Calculated properties

Q: What does SCAN give for ordered Hf0.5Ti0.5SiO4 (Imm2)?
A: The cell volume per atom is 9.6 Å3/atom.

Task: estimate the HSE06 hybrid DFT result for substitutional gold on the palladium site in Ba-Pd-Ag compound Ba4PdAg3 (Pmm2) (on 1 of 4 sublattice sites).
Answer: substitution energy -0.09 eV